Formula & Space group & Case & Theory & Remark & Result \\
\hline
m-hafnium oxide & - & point defect Ru_{Hf}, charge +1, spin 3/2, about C1 symmetry, nucleus: O with 1 Ru at 1.92 Å and 2 Hf at 2.21 to 2.23 Å, 1.92 Å from the atom with the most spin & DD-PBE0 on HSE06 geometries & - & ¹⁷O A_iso -4.82 MHz; ¹⁷O dipolar hyperfine coupling T (A∥ = a_iso + 2T) -6.74 MHz; ¹⁷O NQCC -5.15 MHz; spin density integrated over the atom's Voronoi cell 0.204 electrons \\
clean (110) facet of W & - & Hf(NO3)4 adsorbed on a full inhibitor layer of (dimethylamino)trimethylsilane (bound by SiMe3(NMe2) → SiC5H14N* + ½ H2; 2.0 per nm²), 1.48 nm² cell, gas at 10 Pa & transition-state theory on optB88-vdW//r²SCAN+rVV10 & not checked against measurements; the adsorbed precursor is ionized, so this holds only at about one per cell; with estimated vibrations & log10(θ) at adsorption-desorption equilibrium for the intact molecule, 250 °C, reactions ignored -1.4 \\
gaseous Ni(NMe2)2⁺ & - & doublet, cation of: bis(dimethylamido)nickel & ωB97X-D3(BJ) & a ground state's spin is unsure & stockholder (Hirshfeld) charge on Ni 0.36 e; minimum Hirshfeld charge of any NMe2 ligand 0.28 e; highest sum of Hirshfeld atomic charges within one dimethylamido ligand 0.36 e; spin population (Hirshfeld) of the nickel atom 1.07; minimum Hirshfeld fragment spin population ρs among the NMe₂ ligands -0.83; max Hirshfeld ρ_spin (one NMe2 ligand) 0.76 \\
β-Si3N4(0001) surface terminated with 6.0 NH2 and 6.0 NH per nm² & - & loss peak (mostly the twist of NH2 bonded to two Si) in the infrared difference spectrum (after less before, reacting groups only, field normal to the surface, 20 cm-1 line width) of the step N-MoF5* + NH3 → N-MoF4(NH2)* + HF (earlier: MoF6 binds at N-H and loses F as HF; one surface proton had also moved), 1.5 nm² cell & r²SCAN+rVV10 & not checked against measurements; the product may have lower forms & IR intensity loss per cell (equivalent single line of the same peak height) 45 km/mol \\
wurtzite aluminum nitride & - & point defect Fe_{i}, neutral, 2 unpaired electrons, averaged over directions & HSE06 (partly with r²SCAN force constants) + T-matrix and Boltzmann transport & the same calculation in r2SCAN missed its lab check; leaves out scattering by the defect's spin or reorientation & lattice heat conductivity for 1 × 10¹⁷ defects per cubic centimetre at 300 K 339 W m⁻¹ K⁻¹; kL (300 K, defect conc. 1e18 cm⁻³) 330 W m⁻¹ K⁻¹; phonon contribution to the thermal conductivity at 300 K with 1 × 10¹⁹ defects per cm³ 274 W m⁻¹ K⁻¹; kph (300 K, defect conc. 1e20 cm⁻³) 143 W m⁻¹ K⁻¹; lattice thermal conductivity κL (300 K, 1e21 defects/cm³) 48.2 W m⁻¹ K⁻¹ \\
gas-phase dissociative ionization e⁻ + SnH(OMe)2 → Sn(OMe)2⁺ (rearranged) + H + 2 e⁻ & - & - & CCSD(T)//ωB97X-D3(BJ) & not checked against measurements & reaction threshold energy from thermochemistry at 0 K 9.31 eV \\
zinc blende gallium arsenide & F-43m, No. 216 & point defect B_{As}, in its lowest form at each charge & HSE06 & - & defect relaxation volume in charge state -2 at EF = E_VBM -17.8 Å^3; relaxation volume in charge state -2 with the Fermi level at the conduction band minimum -55.3 Å^3; rate of change of the formation energy with equibiaxial tensile strain in (001), charge -2, Fermi level at the top of the valence band 92 meV/%; ∂E_form/∂ε for [110] uniaxial loading with free lateral relaxation, tensile strain positive, charge -2, Fermi energy at the VBM 45 meV/% \\
SiH3I(a) → SiH3(a) + I(a) on the Si-terminated (10-12) face of NbSi2 & - & - & harmonic transition-state theory on rev-vdW-DF2 & this method missed its lab check on barriers; it probably has a faster way to split & log10(k1/s⁻¹), forward step, T = 200 °C 10.5; log10(k1/s⁻¹), forward step, T = 300 °C 10.8; log10(k1/s⁻¹), forward step, T = 400 °C 11.0; log10 of the site-normalized backward rate constant in s⁻¹ at unit coverages, 300 °C -0.7; common logarithm of the reaction probability per molecule striking the surface from the gas at 300 °C -0.8 \\
HF-induced splitting of Si(NH2)3-NHSi(CH3)3 (SiCN model cluster) at its Si–N bond under aqueous conditions & - & 3 further explicit waters, etchant at 1 mol/L, associative path & r²SCAN-D4/SMD//B3LYP-D4 & this method missed its lab check & Gibbs free energy of association of the separated reactants into the reactant complex at 25 °C -13.2 kJ mol⁻¹; ΔG_TS1 relative to the sum of the isolated reactants (Si–F bond making, T = 25 °C) 4.1 kJ mol⁻¹; G_rel of the 1st intermediate (adduct, T = 25 °C, referenced to separated reactants) -51.5 kJ mol⁻¹; free energy of intermediate 2 (an adduct) with respect to the isolated reactants at 25 °C -20.6 kJ mol⁻¹; Gibbs energy ΔG of transition state 3 (hydrogen transfer step) with respect to infinitely separated reactants at 25 °C -7.7 kJ mol⁻¹; Gibbs energy of the third reaction intermediate (adduct) minus the summed Gibbs energies of the individual reactants at 25 °C -22.8 kJ mol⁻¹ \\
(Al, Ta) co-doped rutile TiO2 with 1 Al and 1 Ta on Ti sites in 8 formula units & - & lowest arrangement found, (110) film at 0% biaxial strain, space group Cm, the ideal rutile cell's axes a ≤ b & PBEsol on r²SCAN+rVV10 geometries & not checked against measurements; for one orientation of the dopants & average tantalum Born charge along a 7.09 e; average Born effective charge of Ta along the b axis 7.09 e; mean Ta Born charge Z* parallel to the c axis 8.60 e; average oxygen Born charge along a -2.90 e; average Born effective charge of O along the b axis -2.90 e; mean O Born charge Z* parallel to the c axis -3.40 e \\
wurtzite GaN alloyed with Zn and Hf at 25% and 25% of the cation sites, respectively & - & stress-free, one quasi-random Ga24Zn12Hf12N48 cell & r²SCAN+rVV10 & - & effective number of nearest neighbors of Ga 3.9; mean bond distance of Ga to its bonded neighbours 1.953 Å; effective number of nearest neighbors of Zn 3.9; mean bond distance of Zn to its bonded neighbours 2.036 Å; effective number of nearest neighbors of Hf 3.9; mean bond distance of Hf to its bonded neighbours 2.048 Å \\
an isolated pair of neutral Mg and Zn atoms & - & lowest electronic state found, relative to the separate atoms & scalar-relativistic LDA & not checked against measurements & E_int at R = 1.1 Å 37.44 eV; E_int at R = 1.2 Å 25.35 eV; E_int at R = 1.3 Å 17.78 eV; E_int at R = 1.4 Å 12.80 eV; E_int at R = 1.5 Å 9.384 eV; E_int at R = 1.6 Å 6.866 eV \\
amorphous In-Ga-Zn oxide (In:Ga:Zn = 5:1:3) & - & O atom (neighbours Zn at 1.96 Å (which has 4 O), In at 2.04 Å (5 O), In at 2.15 Å (5 O), In at 2.41 Å (6 O)), defect-free, quenched sample 4 & r²SCAN ΔSCF & not checked against measurements; a learned potential made the glass & O 1s XPS binding energy shift vs. the mean over O atoms in the defect-free film 0.05 eV \\
IrF2(ads) → IrF(ads) + F(ads) on the Ir(111) surface & - & - & rev-vdW-DF2 & this method missed its lab check & energy barrier for the surface reaction from the adsorbed initial state 0.14 eV \\
hydroxylated wurtzite ZnO(0001) (5.6 bridging OH/nm²) & - & surface O atom (bonded to 4 Zn; 1.7 Å below the surface's top heavy atom; one of 6 alike) & PBEsol ΔSCF on r²SCAN+rVV10 geometries & the slab has an unscreened polarization field & O 1s XPS binding energy on the vacuum scale with single-line experimental calibration 533.51 eV \\
the gas-phase dissociative electron attachment e⁻ + AsBr3 → AsBr2⁻ + Br & - & - & r²SCAN-D4//ωB97X-D3(BJ) & not checked against measurements; a ground state's spin is unsure & reaction threshold energy from thermochemistry at 0 K 0.85 eV \\